Task: estimate the r2SCAN result for Hf4AlC2Te (space group P-6m2).
Answer: formation energy -0.81 eV per atom

Q: What does r2SCAN give for AgIn3Sr4 (space group P4/mmm)?
A: The formation energy is -0.46 eV per atom.